{"formula": "a free-standing (-111) film of 5 cation layers cut from monoclinic (P21/c) HfO2", "case": "with 5 H2O taken up on each face per 44 Å² cell", "xc": "r2SCAN+rVV10", "remark": "not checked against measurements", "relative energy ΔE taking the bulk m-phase (P21/c) and isolated H2O at 0 K as zero [meV per cation]": -192.5}
{"formula": "Si36N22C28H54 model of a-SiCN:H at 39 at% H", "case": "reaction Si-CH3 + NH3 → Si-NH2 + CH4 of one molecule with one Si-CH3 bond, one bond chosen for a low TS, 1.86 Å long, coordination 2 N + 2 C at the attacked Si and 3 H + 1 Si at the leaving C, angles to the bond at that C 110°, 111°, 112°", "xc": "rev-vdW-DF2 on r2SCAN+rVV10 geometries", "remark": "the same calculation in r2SCAN+rVV10 missed its lab check on reaction energies; the glass is a bond-switching model", "energy change on reaction (starting from the free gas and the empty glass, by-product lost to the gas phase, negative if energetically favoured) [eV]": -0.63}
{"formula": "the reaction MoNF2* → MoF2* + N* on Mo/N-terminated β-Mo2N(001)", "xc": "harmonic transition-state theory on r2SCAN+rVV10//rev-vdW-DF2", "remark": "the same calculation in rev-vdW-DF2 missed its lab check on barriers; the saddle has no imaginary mode on a rigid slab; the barrier may be too low, as DFT didn't follow the whole path", "log10(k1/s⁻¹), forward step, T = 200 °C": -0.2, "log10(k1/s⁻¹), forward step, T = 300 °C": 2.2, "log10(k1/s⁻¹), forward step, T = 400 °C": 3.9, "log10(k_rev/s⁻¹) at 300 °C, per site at unit coverages": 2.6}
{"formula": "gaseous NbO(NH2)", "case": "name: amidooxoniobium", "xc": "ωB97M-V//ωB97X-D3(BJ)", "remark": "the singlet is spin-contaminated, so the true gap is probably about twice this", "electronic energy difference (singlet minus triplet) [eV]": 0.18}
{"formula": "α-Al2O3", "sg": "R-3c", "case": "interstitial H next to interstitial H, charge -1, spin 1/2, about C1 symmetry, nucleus: O with 4 Al at 1.88 to 1.98 Å and 1 H at 2.01 Å, 2.01 Å from the atom with the most spin", "xc": "hybrid DFT (HSE06)", "remark": "this charge is never the stable one", "isotropic hyperfine parameter a for ¹⁷O [MHz]": -40.6, "A_dip(¹⁷O) (A∥ = A_iso + 2A_dip) [MHz]": -9.96, "¹⁷O nuclear quadrupole coupling e²Qq/h [MHz]": 2.33, "η_EFG": 0.58, "site spin magnetisation (Voronoi-cell integration) [electrons]": 0.054, "l = 0 projected spin population in the atom's PAW sphere [electrons]": 0.005}
{"formula": "Mo(110), with half a layer of O in threefold hollows (2×1)", "case": "C atom (in CO; bonded to O, and to 3 Mo of the surface) of reacted tricarbonyl(2,3-dimethylbutadiene)ruthenium (split into C8H10O2Ru (on Mo and O) and CO (on Mo)), coverage 0.89 per nm²", "xc": "r2SCAN+rVV10", "remark": "other products may be lower", "r(C-O) [Å]": 1.17, "min. C-Mo bond length (to surface) [Å]": 2.00, "longest adsorbate–surface C–Mo bond [Å]": 2.65, "height along the surface normal, measured from the adsorbate-free slab's topmost heavy atom [Å]": 0.7}
{"formula": "vacant O site with SH introduced, near the interface of amorphous HfO2 on amorphous In2O3", "case": "z = 0.6 Å into amorphous In2O3, with z = 0 at interface 1", "xc": "HISS", "remark": "one site in one model; a lower structure may be missing; the passivant doesn't stay bonded at the defect; includes a wider rearrangement of the stack; not checked against measurements", "E_bind(SH) (relative to the isolated radical, Fermi energy at the VBM of amorphous In2O3, positive if exothermic) [eV]": 4.48, "BE vs. free SH radical (mid-gap EF in a-In2O3, positive = bound) [eV]": 3.00}
{"formula": "InAs", "case": "substitutional Sn on the As site, in the q = -1 charge state", "xc": "PBEsol (partly with r2SCAN force constants) + T-matrix", "remark": "not checked against measurements; the defect's scattering is probably a little low; a weak resonance can come from the cell's size; the host's gap nearly or wholly closes in this functional", "ν_res for phonon scattering [THz]": 1.2}
{"formula": "the gas-phase dissociative ionization e⁻ + BMe2(NMe3) → BMe2⁺ + NMe3 + 2 e⁻", "xc": "r2SCAN-D4//ωB97X-D3(BJ)", "remark": "not checked against measurements", "reaction threshold energy from thermochemistry at 0 K [eV]": 7.14}
{"formula": "HCO* dissociation to CO* + H* at the (110) surface of tungsten", "xc": "optB88-vdW//rev-vdW-DF2", "remark": "not checked against measurements", "reaction energy E_rxn, non-interacting separate adsorbates [eV]": 0.01}
{"formula": "atomic F adsorbed on a-SiO2 with 4.1 OH nm⁻²", "case": "surface coverage 0.69 /nm²", "xc": "r2SCAN+rVV10", "remark": "one small patch, and a learned potential made the glass; the surface is metastable, as it has a lower form; a bond of the surface opens", "slab deformation energy [eV]": 5.92, "E_int between the deformed adsorbate and surface [eV]": -7.93, "nonlocal correlation contribution to the adsorption energy (dispersion) [eV]": 0.00, "change in zero-point energy upon adsorption [eV]": 0.07, "highest harmonic wavenumber of the adsorbate [cm^-1]": 913}
{"formula": "CHC adsorbed on Al-terminated γ-TiAl(110)", "xc": "rev-vdW-DF2", "shortest interfacial C–Ti bond, adsorbate C to surface Ti [Å]": 2.02, "shortest interfacial C–Al bond, adsorbate C to surface Al [Å]": 2.05, "d_C–C of the adsorbed species [Å]": 1.44, "d(C–H) in the adsorbate [Å]": 1.10}